Calculated properties

crystal	symmetry	system	functional	remark	result
the reaction SiBrI3* → SiI3* + Br* on Mo/Si-terminated tetragonal MoSi2(110)	-	-	optB88-vdW//rev-vdW-DF2	not checked against measurements	reaction energy (each species adsorbed separately) -0.64 eV
intermediate in the gas-phase exchange of ligands between MoHF₅ and BH₃ to give MoH₂F₄ and BH₂F	-	S = 0, old bonds retained and new bonds formed, not on the reaction path	PBE0-D3(BJ)//ωB97X-D3(BJ)	not checked against measurements	enthalpy at 298 K relative to the separated reactants -78.0 kJ/mol
IrO₂	P4₂/mnm	La in solid solution, chemical-potential range limited by precipitation of the pure elements or by vacancies forming spontaneously, without other compounds as competing phases	RPBE on r2SCAN geometries	the same calculation in r2SCAN missed its lab check; this route is in doubt	equilibrium activation energy of diffusion by Ir vacancies, from its most stable site (Ir-rich) 5.51 eV; equilibrium activation energy of diffusion by Ir vacancies, from its most stable site (O-rich) 3.69 eV
gaseous TaCl	-	name: tantalum monochloride	binary-encounter-Bethe (BEB) theory on G0W0 levels//ωB97X-D3(BJ)	not checked against measurements; a ground state's spin is unsure	total electron-impact ionization cross section at 50 eV 10.4 Å²; total electron-impact ionization cross section at 70 eV 10.3 Å²; total electron-impact ionization cross section at 100 eV 9.50 Å²; total electron-impact ionization cross section at 200 eV 7.09 Å²; total electron-impact ionization cross section at 500 eV 4.00 Å²; total electron-impact ionization cross section at 1000 eV 2.38 Å²
argutite (GeO₂)	-	vacancy-mediated S diffusion on the O sublattice, path: the lowest for long-range travel within one plane, charge +2	r²SCAN	a rival form or path lies close; not checked against measurements	migration volume (positive if pressure raises the barrier) 2.8 Å³; slope of the migration barrier with tensile biaxial strain in the (001) plane -42 meV/%; slope of the migration barrier with tensile strain under uniaxial stress along [100] (minimum over orientations) -36 meV/%; slope of the migration barrier with tensile strain under uniaxial stress along [100] (maximum over orientations) 14 meV/%
bixbyite Y₂O₃	-	complex formed by Ca on the Y site and Ge on the Y site (CaY–GeY), charge +1, spin 1/2, on the Y site with 6 O at a mean 2.28 Å and the Y site with 6 O at a mean 2.28 Å, about C1 symmetry, nucleus: Y with 6 O at 2.24 to 2.36 Å, 4.95 Å from the atom with the most spin	DD-PBE0 on HSE06 geometries	the isotropic part lacks core polarization	isotropic ⁸⁹Y hyperfine coupling a -0.94 MHz; axial ⁸⁹Y hyperfine coupling b (A∥ = a + 2b) -0.53 MHz
4H-SiC	-	complex formed by B on the C site and Mg on the Si site (BC–MgSi), 4H polytype, charge 0, spin 1/2, on the hexagonal site of Si and the quasi-cubic site of C, about C1 symmetry, nucleus: B with 3 Si at 1.93 Å and 1 Mg at 2.29 Å, part of the defect, 3.6 Å from the atom with the most spin	DD-PBE0 on HSE06 geometries	this charge is never the stable one	isotropic ¹¹B hyperfine coupling a -3.16 MHz; axial ¹¹B hyperfine coupling b (A∥ = a + 2b) 2.69 MHz; quadrupole coupling eQVzz/h of ¹¹B 5.19 MHz; net spin on the atom (in its Voronoi cell) 0.016 electrons
reaction Mo(Cp)* + H* → Mo* + CpH* on Si-terminated Mo5Si3(110)	-	-	RPBE//rev-vdW-DF2	-	activation barrier from the separately adsorbed reactants 3.73 eV
hydroxylated m-ZrO₂(-111) with 4.5 bridging OH/nm²	-	band of the Hf-Cl stretch of Cl bonded to Hf (mixed with the antisymmetric Zr-O stretch of O bonded to Hf and two Zr; one mode per cell) at the reacting site after the step O-H* + HfCl4 → O-HfCl3* + HCl, simulation cell of 1.3 nm²	PBEsol	such values missed their lab check in r2SCAN+rVV10; the product may have lower forms; less sure, as it couples to atoms that were held	harmonic wavenumber 339 cm-1
wurtzite AlN alloyed with Mg and Si at 8.33% and 8.33% of the cation sites, respectively	-	(0001) film, equibiaxial strain +2%, one SQS realization (Al₄₀Mg₄Si₄N₄₈), lowest unconstrained path found for polarization switching in 48 f.u.	PBEsol	not checked against measurements	switching barrier 74.0 meV per formula unit
anatase TiO₂ (I41/amd) with Cl/(Cl+O) = 0.781% (4.6×10²⁰ cm⁻³)	-	q = 0 dopants in a periodic supercell, undoped-host r2SCAN lattice parameters, site symmetry C_s, scalar-relativistic	LAK on r2SCAN geometries	not checked against measurements; another form is close in energy, and other methods may prefer it	Fermi level above the conduction band edge (undoped host with as many electrons in rigid bands) 0.206 eV; density of states at the Fermi level (undoped host with as many electrons in rigid bands) 3.7e+21 per eV per cm³
C on Si's site near the interface of SiO2 on the polar faces of 4H-SiC (model 3)	-	1.6 Å into the 4H-SiC from interface 2, the C face, (000-1), of 4H-SiC against SiO2, at a site bonded to 4 C	HSE06	one site in one model	net spin moment (charge state +1) 1 μB; length of the C atom's shortest bond, to C (charge state +1) 1.554 Å; intrinsic atomic orbital (IAO) charge of the C atom (charge state +1) 0.02 e; largest Hirshfeld spin of one atom, on C (charge state +1) 0.25 μB